Calculated properties

transition-state theory on optB88-vdW//r2SCAN+rVV10 predicts that the reaction Ta(NtBu)(NMe2)3 → Ta(NtBu)(NMe2)2* + NMe2* (Ta(NtBu)(NMe2)3 = (tert-butylimido)tris(dimethylamido)tantalum) at a full inhibitor layer of butanethiol (bound by BuSH → C4H9S* + ½ H2; 6.1 per nm²) on Cu(111) (clean surface) (1.48 nm² cell, gas at 10 Pa) (remark: not checked against measurements; a higher saddle may lie on the way; a product has no bond to the surface, and might desorb; a surface atom is drawn up, over an unknown barrier; from a constrained structure, not a true saddle; includes a rearrangement of the surface; with estimated vibrations) has a log10 of the reverse rate constant in s⁻¹ (250 °C) of 6.6.
transition-state theory on optB88-vdW//r2SCAN+rVV10 gives the reaction F* + Hf(NMe2)4 → NMe2* + HfF(NMe2)3 (Hf(NMe2)4 = tetrakis(dimethylamido)hafnium) on TiN(111) slab with F adatoms filling all the positions that would continue the N sublattice (0.93 nm² cell, gas at 10 Pa) (remark: r2SCAN+rVV10 missed its lab check on sticking probabilities; crowded by its periodic images; the product isn't quite the equation's; the saddle may be that of another motion) a log10 of the reverse rate constant in s⁻¹ (250 °C) of 10.7.
transition-state theory on rev-vdW-DF2//r2SCAN+rVV10 gives the reaction [C7H17NO2Si]H* + Hf(NMe2)4 → [C7H17NO2Si]Hf(NMe2)3* + HNMe2 (Hf(NMe2)4 = tetrakis(dimethylamido)hafnium) at a full inhibitor layer of (3-aminopropyl)triethoxysilane (bound by APTES → SiC7H18NO2* + C2H5O*; 1.3 per nm²) on W(110) (clean surface) (1.48 nm² cell, gas at 10 Pa) (remark: not checked against measurements; the reference layer relaxed to a lower form; with estimated vibrations) a log10 of the reverse rate constant in s⁻¹ (250 °C) of 7.8, a Arrhenius activation energy of desorption of the gaseous product (250 °C) of 0.63 eV, a log10 of the rate constant of desorption of the gaseous product in s⁻¹ (250 °C) of 12.1 and a log10 of the reaction probability per collision (250 °C) of -12.4.